First-principles data

rhodium monoarsenide (space group Pnma), relaxed using the r2SCAN functional, b the shortest axis and c the longest by HSE → areal ballistic conductance for transport normal to the (111) plane 0.358 ×10¹⁵ S/m²